{"formula": "interface between a-NdScO₃ and 4H-SiC", "xc": "r²SCAN with hybrid band edges", "remark": "a learned potential made the glass; this method failed a lab check: barrier for electrons; 4f levels left out", "conduction band offset (NdScO₃ relative to 4H-SiC) [eV]": 0.243}